{"compound": "ordered Cd₀.₂Zn₀.₈S₀.₂Se₀.₈", "space_group": "Imm2, no. 44", "system": "(100)-oriented surface, t_film = 8.0 Å", "method": "RPBE", "remark": "doubtful: it includes the strain energy of another functional's geometry", "E_surf [J/m^2]": 0.27}
{"compound": "ordered Si₀.₅Ge₀.₅O₂", "space_group": "C222₁, no. 20", "method": "GGA-PBEsol", "calculated band gap Eg [eV]": 4.15}
{"compound": "CrMnSe₂", "space_group": "P-3m1, no. 164", "system": "(10-10)-oriented surface, t_film = 6.6 Å", "method": "GGA-PBE", "remark": "not the ground state", "net spin moment [μB/atom]": 1.98}
{"compound": "LiHS", "space_group": "Pmc2₁, no. 26", "system": "neutral S-site vacancy (site 1 of 2), 24-atom host supercell, chemical potentials taken from the elemental phases", "method": "GGA-PBEsol", "ΔEf [eV]": 2.28}
{"compound": "Mo₃ReS₈", "space_group": "Pmm2, no. 25", "system": "neutral S-site vacancy (site 4 of 4), supercell of 24 atoms", "method": "GFN1-xTB (tight binding)", "remark": "doubtful: it relaxed to a cell whose proportions differ from the given one's by over 8%", "mean density of states in a window of roughly ±0.4 eV centred on EF [states/eV per atom]": 0.211}
{"compound": "TiAu₂", "space_group": "I4/mmm, no. 139", "system": "(001) biaxial strain, ε∥ = -0.8%", "method": "RPBE", "mean density of states in a window of roughly ±0.4 eV centred on EF [states/eV per atom]": 0.606, "spin polarisation near the Fermi level [%]": 29.71, "maximum local spin moment [μB]": 0.316}
{"compound": "GaAl₅As₆", "space_group": "C2/m, no. 12", "method": "GGA-PBE", "E_f [eV atom⁻¹]": -0.20}
{"compound": "NiAl", "system": "slab model of the (110) surface, ca. 14 Å thick", "method": "GGA-PBEsol", "cell length a [Å]": 2.862, "b [Å]": 4.047, "nearest-neighbor distance averaged over all atoms [Å]": 2.451, "thickness excluding van der Waals radii [Å]": 12.32}